DFT results

* tetragonal NbTlNa2O4 [I-42m, tetragonal], (110) biaxial strain, ε = +2%: DD-RSH-CAM theoretical band gap 5.67 eV
* rhombohedral WY6O12 [R-3, rhombohedral]: HSE06 theoretical band gap 4.48 eV
* orthorhombic molybdenum hexafluoride, uniaxially strained by +0.75% along [001]: evGW0@r2SCAN theoretical band gap 8.20 eV
* orthorhombic ZnTa3N [Cmcm, orthorhombic]: SOGGA11 theoretical band gap 0.00 eV
* C16H4Cl4N4 [P-1]: LDA theoretical band gap 1.56 eV
* tetragonal Co2PdRu2Mn [P4mm, tetragonal]: r2SCAN+rVV10 (remark: not the ground state; doubtful: it relaxed to a cell whose proportions differ from the given one's by over 8%) theoretical band gap 0.00 eV
* rhombohedral zirconium germanate [R-3m, rhombohedral]: r2SCANh theoretical band gap 2.97 eV
* rhombohedral Zn3PbSe4 [R3m, rhombohedral]: r2SCAN theoretical band gap 0.92 eV
* hexagonal Zn3Fe2Ce [P6/mmm, hexagonal]: r2SCAN (remark: doubtful) theoretical band gap 0.00 eV
* rhombohedral CaB2GeO6 [R-3, rhombohedral]: MN12-SX theoretical band gap 6.52 eV
* monoclinic Pb3Sb2O8 [C2/m, monoclinic], +3% equibiaxial strain in (001), other strain components zero: HSE06 theoretical band gap 3.10 eV
* Al6Te2Se3S [P3m1], +2% biaxial strain in the (0001) plane: HSEsol theoretical band gap 1.65 eV
* tetragonal PdIr [I41/amd, tetragonal], using the IrNi cell parameters: HISS theoretical band gap 0.00 eV
* monoclinic MnCu2SiS3Se [Cm, monoclinic]: WC theoretical band gap 0.63 eV
* monoclinic ordered In0.75Ga0.25S [Cm, monoclinic], (100) biaxial strain, ε = -1%: TPSSh theoretical band gap 1.79 eV
* tetragonal Ag3Ba2Se2S2 [I4/mmm, tetragonal]: vdW-DF3-opt2 theoretical band gap 0.00 eV
* trigonal Ga2AlAg3S6 [P31c, trigonal], uniaxially strained by +1.6% along [11-20]: B1WC theoretical band gap 2.07 eV
* cubic Cr3Ge [Fm-3m, cubic], (111) biaxial strain, ε = +0.5%: HSE06 theoretical band gap 0.00 eV; vs measured: unstrained Cr3Ge (A15, Pm-3n): band gap = 0 eV (a metal, no gap)
* Sn2Zr2Se7Te [Pm]: M06-SX theoretical band gap 0.00 eV
* n-butane (C4H10): SCAN0 theoretical band gap 9.50 eV
* InScPt2Ga2 [P-3m1], at 7.5 GPa: revTPSS theoretical band gap 0.00 eV
* orthorhombic Bi4Pt4Zr2Hf [Fmm2, orthorhombic]: GLLB-SC theoretical band gap 0.21 eV
* monoclinic C2H6Zn [P21/c, monoclinic]: GW (G₀W₀@HSE06) theoretical band gap 7.05 eV
* trigonal NbHfS3Te [P3m1, trigonal]: HSE06 theoretical band gap 0.00 eV
* tetragonal SnCuSb2 [I-42d, tetragonal]: PBEsol theoretical band gap 0.00 eV
* PbHg3SSe3 [P3m1], -3% biaxial strain in the (0001) plane: HSE06 theoretical band gap 0.67 eV
* monoclinic ZnMg5S4TeSe [Pm, monoclinic]: HSE06 theoretical band gap 2.39 eV
* rhombohedral SbGaO3 [R3m, rhombohedral], using the SbAlO3 cell parameters: PBEsol theoretical band gap 2.93 eV
* MnHgCl2 [C2/m]: HSE06 theoretical band gap 2.17 eV
* tetragonal AlPd2Y3 [P4/mmm, tetragonal]: HISS theoretical band gap 0.00 eV
* monoclinic Ag2CuFr3As2 [C2/m, monoclinic]: HSE06 theoretical band gap 1.75 eV
* triclinic BiHfCa2O6 [P-1, triclinic], using the Ba2HfBiO6 cell parameters: LDA theoretical band gap 0.00 eV